formula & space group & case & theory & remark & result \\
\hline
aqueous conversion of [TaO(C6H5O7)(OH)2]²⁻ (distorted octahedral, singlet, ligand bound by 1 alcohol O and 2 carboxyl O, protonated at carboxyl O) to [Ta(C6H5O7)(OH)4]²⁻ (octahedral, singlet, ligand bound by 1 alcohol O and 1 carboxyl O, protonated at carboxyl O) & - & balanced by liquid water; ligand, in any protonation state: citrate & LC-ωPBE-D3(BJ)/SMD//B3LYP-D4 with no outer waters & not checked against measurements & ΔG°(25 °C) 31.7 kJ/mol \\
MFM capacitor at 0 V (ferroelectric: Pca21 Hf$_{0.5}$Zr$_{0.5}$O$_{2}$ (111), both electrodes: Pt (111)) & - & 6 cation planes thick, ordered alloy, fcc Pt strained to fit the film, abrupt single-domain model, polarization counted from cubic fluorite, with Si in place of all the outermost cations at its top interface, polarized toward the top interface, planes counted from the interface that the polarization points away from & r2SCAN+rVV10 & not checked against measurements; an electrode reconstructed & mean net Bader charge on the cations of cation layer 1 2.62 e; mean net Bader charge on the cations of cation layer 2 2.67 e; mean net Bader charge on the cations of cation layer 3 2.67 e; mean net Bader charge on the cations of cation layer 4 2.67 e; mean net Bader charge on the cations of cation layer 5 2.66 e; mean net Bader charge on the cations of cation layer 6 3.08 e \\
SiH$_{3}$Cl* → SiH$_{3}$* + Cl* on Mo$_{3}$Si(110), Si-terminated, 3.0 CO nm⁻² precoverage & - & in-plane cell area 1.35 nm² & RPBE//rev-vdW-DF2 & - & activation energy from the adsorbed reactant 0.32 eV; activation energy of the reverse reaction from the separately adsorbed products 0.21 eV; transition-state level on the energy profile, with the gas-phase reactant as zero -0.46 eV; transition-state energy relative to that on the clean surface, both referenced to the gas phase 0.15 eV \\
inward diffusion of B at the N-terminated ε-TaN(10-11) surface & - & 1.2 B atoms/nm², from its most stable site on the surface to that up to 2.15 Å deep & BEEF-vdW on rescaled rev-vdW-DF2 geometries & not checked against measurements; a lower route may have been missed; the saddle leads to a state with a displaced host atom; not the effective barrier, as the route passes a lower minimum that would trap the atom & energy of the saddle point relative to the starting site, without zero-point energy 2.35 eV \\
single V adatom on the Rh(110) surface & - & - & transition-state theory on r2SCAN+rVV10 with PBEsol's prefactor & this method missed its lab check on barriers; the adatom is metastable, as it's lower once it enters or rearranges the surface; functionals disagree on its spin; the slab's magnetism may be an artefact & per-path rate constant for hopping in the lowest-barrier direction at 25 °C 2.1e+10 s⁻¹; per-path rate constant for hopping in the lowest-barrier direction at 100 °C 4.9e+10 s⁻¹ \\
SiO2 on 4H-SiC(11-20) & - & O atom (bonded to 2 Si at 1.62 to 1.65 Å with an angle of 118°; 4.5 Å from the defect's centre; 0.5 Å into the amorphous SiO2 from the interface) at an O vacancy (charge 0; 1.7 Å into the amorphous SiO2 from the interface) in a stack & r2SCAN ΔSCF on HSE06 geometries & atoms' shifts narrowly missed their lab check; one small model of the interface & O 1s core-electron binding energy shift (ΔCEBE), zeroed at the interior average of the amorphous SiO$_{2}$ film without the defect -0.74 eV \\
diffusion of the pair of substitutional P and a vacancy on Si sites along the (211) twin boundary in C11b WSi2 & - & - & r2SCAN & not checked against measurements & [1$\bar{2}$0] migration barrier 1.36 eV; [21$\bar{5}$] migration barrier 1.43 eV; lowest-direction migration energy relative to bulk 0.39 eV \\
TaC & Fm-3m & I trapped at a vacancy of Ta & r2SCAN+rVV10 on rescaled r2SCAN geometries & not checked against measurements; the small cell strains the interstitial, raising its energy & base-10 logarithm of the number of vacancies per host atom needed to bind half of the iodine atoms at 100 °C -101.6; base-10 logarithm of the number of vacancies per host atom needed to bind half of the iodine atoms at 400 °C -56.1; base-10 logarithm of the number of vacancies per host atom needed to bind half of the iodine atoms at 800 °C -35.0 \\
uptake of one C$_{6}$H$_{6}$O$_{2}$ molecule by [Mo(OH)$_{4}$(H$_{2}$O)$_{2}$](aq) to produce [Mo(C$_{6}$H$_{4}$O$_{2}$)(OH)$_{2}$(H$_{2}$O)$_{2}$](aq) with loss of 2 H$_{2}$O & - & ligand, in any protonation state: catecholate & PBE0-D3(BJ)/SMD//B3LYP-D4 with no outer waters & not checked against measurements, and ωB97M-V/SMD's mean absolute error on binding constants is 9.3 log units & base-10 logarithm of the equilibrium constant at 25 °C 8.9 \\
HfS2 (P-3m1) with Nb on 4.17% of the Hf sites (6.2×10²⁰ cm⁻³) & - & bulk layered crystal, periodic array of neutral dopants, at the undoped r2SCAN+rVV10 lattice, site symmetry 2/m, no spin-orbit coupling & r2SCAN on r2SCAN+rVV10 geometries & not checked against measurements; another form is close in energy, and other methods may prefer it; other states lie between the host-like edges & computed doping-induced change in the separation of the host-like conduction and valence band edges -0.108 eV \\
missing oxygen atom with 2 added hydrogen atoms near the monolayer-MoS$_{2}$/amorphous-HfO$_{2}$ interface & - & in the amorphous HfO$_{2}$, 1.1 Å away from interface 1 & r2SCAN+rVV10 & one site in one model; the defect moves or rebonds away from this site; a lower structure may be missing; the passivant doesn't stay bonded at the defect; not checked against measurements & passivation energy relative to molecular H$_{2}$, E$_{F}$ at mid-gap of single-layer MoS$_{2}$, negative when exothermic -1.49 eV \\
an extra F atom in amorphous TaN & - & mean over cells, no tunneling & RPBE + harmonic transition-state theory on rescaled r2SCAN geometries and vibrations & not checked against measurements; a most stable site has a host atom moved to another place, and a lower one may have been missed; an unconverged hop may be higher; leaves out a cell with no converged saddle; for H in metallic glasses such barriers are mostly above the measured ones; a learned potential made the glass; may be off by several orders of magnitude & log10 diffusivity (m²/s, 25 °C) -56.2; log10 diffusivity (m²/s, 100 °C) -46.3; log10 diffusivity (m²/s, 400 °C) -28.7 \\